Formula & Symmetry & Theory & Remark & Result \\
\hline
Sn$_{2}$IF$_{3}$ & C222$_{1}$, #20 & DFT (r2SCAN) & signs depend on the cell's orientation & r41 (electronic contribution) -0.07 pm/V; r52 (electronic contribution) -0.05 pm/V; r63 (electronic contribution) -0.06 pm/V \\
SbB3O6 & C2 & DFT (r2SCAN) & signs depend on the cell's orientation & r61 (electronic contribution) 0.07 pm/V; r43 (electronic contribution) -0.11 pm/V; r63 (electronic contribution) 0.47 pm/V; r41 (electronic contribution) 0.50 pm/V; r12 (electronic contribution) 0.09 pm/V; r22 (electronic contribution) 0.56 pm/V \\